Task: estimate the r2SCAN meta-GGA result for Mg2InAlO5 (space group Cmcm, orthorhombic).
Answer: ρ_calc 5.11 g cm⁻³ and atomization energy per atom 5.33 eV atom⁻¹

Task: estimate the r2SCAN meta-GGA result for Y2NiOs3Si4 (space group P-4m2, tetragonal).
Answer: ρ_calc 9.40 g cm⁻³, formation energy with respect to competing phases 18 meV per atom, atomization energy per atom 6.38 eV atom⁻¹ and electronic density of states at the Fermi level N(E_F) 0.45 per eV per atom